DFT results

A Cu_Zr center in m-ZrO2 (spin state with total moment 1 μB for defect charge 0 and 0 μB for defect charge -1) was studied in r2SCAN (remark: the spin is unsure; from an extrapolated curve; such values missed their lab check), where its relaxation energy (charge 0, from the geometry of charge -1) equals 0.93 eV and its Huang Rhys factor (charge 0, from the geometry of charge -1) equals 24.
Within HISS, the C_N–V_N complex in beta-Si3N4 (first N site 3-coordinate by Si, mean 1.74 Å, second N site 3-coordinate by Si, mean 1.74 Å, spin-only moments 1 μB (charge -1) and 0 μB (charge -2), charge -1 in a higher-lying local minimum) (remark: the pair isn't bound at some charges; such values missed their lab check) is found to have a relaxation energy (charge -1, from the geometry of charge -2) of 1.04 eV, a Huang Rhys factor (charge -1, from the geometry of charge -2) of 23, an effective phonon energy (charge -1, along the -1/-2 configuration coordinate) of 39 meV, a relaxation energy (charge -2, from the geometry of charge -1) of 1.07 eV, a Huang Rhys factor (charge -2, from the geometry of charge -1) of 20 and an effective phonon energy (charge -2, along the -1/-2 configuration coordinate) of 46 meV.